clean (110) facet of W, dimethylbis(methylcyclopentadienyl)hafnium adsorbed on a full inhibitor layer of butanethiol (bound by BuSH → C4H9S* + ½ H2; 6.1 per nm²), less one molecule per cell,, A = 1.48 nm², P = 10 Pa by transition-state theory on r2SCAN+rVV10 (remark: not checked against measurements; the reference layer relaxed to a lower form; with estimated vibrations) → log10 of the equilibrium fractional coverage by the intact molecule, ignoring reactions (250 °C) -9.1